| Crystal | Symmetry | Theory | Remark | Result |
|---|---|---|---|---|
| Ni3O4 | C2/m | r2SCAN+U | - | largest local moment 1.68 μ_B; μ_0M_s 0.00 T; magnitude of the spin polarization at the Fermi level 100 %; ferromagnetic stabilization energy relative to the lowest competing magnetic order -39.9 meV per magnetic atom |
| tetragonal UNTe | P4/nmm | r2SCAN+rVV10 | - | largest local moment 1.10 μ_B; μ_0M_s 0.19 T; magnitude of the spin polarization at the Fermi level 88 %; ferromagnetic stabilization energy relative to the lowest competing magnetic order 22 meV per magnetic atom |
| tetragonal AgFeLi₂As₂ | P4̄m2 | r²SCAN | - | formation enthalpy -0.36 eV/atom |
| orthorhombic Mo₂Ta₂Sr₂O₁₃ | Fmm2 | r²SCAN | - | magnetic moment 0.00 μ_B/atom |
| rhombohedral PdK₂I₃Br₃ | R3m | r²SCAN | - | magnetic moment 0.00 μ_B/atom |
| tetragonal GaZnNi₂ | P4/mmm | r²SCAN | - | average volume per atom 11.8 Å3/atom |
| NaGdTiO4 | Pnma | r2SCAN+U | - | average volume per atom 14.6 Å3/atom |
| triclinic scandium zirconate (Sc₄Zr₃O₁₂) | P1̄ | r²SCAN | - | average volume per atom 11.7 Å3/atom |
| rhombohedral HgLuKTe₃ | R3̄m | r²SCAN | - | formation enthalpy -1.09 eV/atom |
| tetragonal HfBaN₂ | I4̄2d | GGA-PBE | - | calculated density 7.34 g/cc; cohesive energy of the solid 5.98 eV/atom |
| CaF2-type nickel disilicide | - | r2SCAN+rVV10 | - | calculated energy band gap 0.00 eV |
| orthorhombic Cs₃TeI | Pnma | GGA-PBE | - | formation enthalpy -1.22 eV/atom |
| triclinic CaBaP₆ | P1 | r²SCAN | - | average volume per atom 23.0 Å3/atom |
| tetragonal BiTe₂O₅Cl | P4/mmm | r2SCAN+rVV10 | - | calculated energy band gap 1.10 eV |
| YBO3 | P212121 | r²SCAN | - | formation enthalpy -3.34 eV/atom |
| monoclinic PaRb₂F₇ | C2/c | r2SCAN+rVV10 | - | magnetic moment 0.00 μ_B/atom |
| orthorhombic Li₂N₃Br | Ibam | GGA-PBE | - | rigidity modulus 8.6 GPa; Young's modulus (Y) 23 GPa |
| cubic lithium cesium molybdate | - | r²SCAN | - | average volume per atom 21.3 Å3/atom |
| orthorhombic ReNpB₄ | Pbam | r²SCAN | - | calculated energy band gap 0.00 eV |
| monoclinic SnZrCa₂O₆ | P2₁/c | GGA-PBE | - | magnetic moment 0.00 μ_B/atom |
| cubic SnCuTm | F4̄3m | GGA-PBE | 4f moments left out | magnetic moment 0.00 μ_B/atom |
| cubic InPtSc₂ | Fm3̄m | r²SCAN | - | magnetic moment 0.00 μ_B/atom |
| trigonal bismuth oxide fluoride (BiOF) | P3₁21 | GGA-PBE | - | formation enthalpy -1.66 eV/atom |
| K2Cr3F9 | Cm | r2SCAN+U | - | calculated density 3.37 g/cc |
| monoclinic Be₁₁C₄N₂ | C2/m | r2SCAN+rVV10 | - | rigidity modulus 85 GPa; Young's modulus (Y) 217 GPa |
| cubic Ni₇O₈ | Fm3̄m | r2SCAN+U | - | ferromagnetic stabilization energy at fixed geometry -108.8 meV per magnetic atom; Δ(E_AFM − EFM) per +1% volumetric strain 3.47 meV per magnetic atom; relative volume difference between parallel and antiparallel spin alignments (parallel minus antiparallel) 1.18 %; ferromagnetic moment size normalised to that in the antiparallel configuration 1.04 |
| monoclinic OsN₂F₃ | C2/c | r²SCAN | - | calculated density 5.40 g/cc; cohesive energy of the solid 4.47 eV/atom |
| orthorhombic InMnY | Pnma | r²SCAN | - | largest local moment 4.13 μ_B; μ_0M_s 0.00 T; magnitude of the spin polarization at the Fermi level 0.0 %; ferromagnetic stabilization energy relative to the lowest competing magnetic order -27 meV per magnetic atom |
| trigonal Bi₂K₃Cl₉ | P321 | r2SCAN+rVV10 | - | average volume per atom 32.3 Å3/atom |
| orthorhombic Lu₂PbO₄ | Cmcm | r2SCAN+rVV10 | - | calculated density 10.30 g/cc; energy relative to competing phases 107 meV per atom; cohesive energy of the solid 6.44 eV/atom |
| MgMn2S3 | P63/mcm | r²SCAN | - | max. AM spin splitting 0.79 eV; average AM spin splitting 0.141 eV; energy by which the lowest altermagnetic ordering is favored over its best non-AM competitor 12.2 meV per magnetic atom |
| tetragonal NaClF₂ | I4̄m2 | GGA-PBE | - | calculated density 1.66 g/cc; energy relative to competing phases 15 meV per atom; cohesive energy of the solid 2.79 eV/atom |